Crystal & Symmetry & System & Theory & Remark & Result \\
\hline
WV2S6 & R-3, No. 148 & - & v2-sregTM & - & density of electronic states g(E) within roughly 0.2 eV on either side of the Fermi level 0.666 states/eV per atom \\
NiAl2 & P21/m, No. 11 & - & mBEEF & - & density of electronic states g(E) within roughly 0.2 eV on either side of the Fermi level 0.424 states/eV per atom \\
Sc2Ti3Ir & R-3m, No. 166 & - & SCAN+rVV10 & - & density of electronic states g(E) within roughly 0.2 eV on either side of the Fermi level 1.169 states/eV per atom; spin polarization near the Fermi level -2.51 %; maximum spin magnetic moment on a single atom 0.621 Bohr magnetons \\
SrNi3 & R-3m, No. 166 & - & HSE & doubtful: the cells may be in different spin or electronic states, so their differences needn't come from the stated change & density of electronic states g(E) within roughly 0.2 eV on either side of the Fermi level 0.592 states/eV per atom \\
CoSi & Pnma, No. 62 & +1.2% biaxial strain parallel to (001) & GGA-PBEsol & - & density of electronic states g(E) within roughly 0.2 eV on either side of the Fermi level 0.668 states/eV per atom; E_strain 3.609 meV atom⁻¹; average in-plane stress (tensile positive) 4.033 GPa \\
Ni8Ga & I4/mmm, No. 139 & - & GGA-PBEsol & - & density of electronic states g(E) within roughly 0.2 eV on either side of the Fermi level 1.390 states/eV per atom; spin polarization near the Fermi level -58.62 %; Hill-averaged shear modulus GH 95.10 GPa; VRH-averaged elastic modulus E 249.4 GPa; second-order elastic constant C11 377.5 GPa; second-order elastic constant C12 102.3 GPa \\
AgCuAl6 & Fm-3m & - & LDA (VWN) & doubtful & density of electronic states g(E) within roughly 0.2 eV on either side of the Fermi level 0.409 states/eV per atom \\
ScGe2 & Cmcm & -1% biaxial strain in the (001) plane & r2SCAN+D3(BJ) & - & density of electronic states g(E) within roughly 0.2 eV on either side of the Fermi level 0.354 states/eV per atom; E_strain 1.942 meV atom⁻¹; average in-plane stress (tensile positive) -1.760 GPa \\
ZnIr2Ga & Fm-3m, No. 225 & - & GGA-PBEsol & - & density of electronic states g(E) within roughly 0.2 eV on either side of the Fermi level 0.233 states/eV per atom; average electron speed at the Fermi level 10.03 10⁵ m/s \\
ZrV2S5Se & Cm, No. 8 & - & optB86b-vdW & - & density of electronic states g(E) within roughly 0.2 eV on either side of the Fermi level 0.461 states/eV per atom; spin polarization near the Fermi level 58.50 %; maximum spin magnetic moment on a single atom 0.979 Bohr magnetons \\
Nb2Ru & P-3m1, No. 164 & P = 8 GPa & HSE & - & density of electronic states g(E) within roughly 0.2 eV on either side of the Fermi level 0.315 states/eV per atom \\
Ca3CuSn2 & P4/mmm, No. 123 & - & BEEF-vdW & - & density of electronic states g(E) within roughly 0.2 eV on either side of the Fermi level 0.484 states/eV per atom \\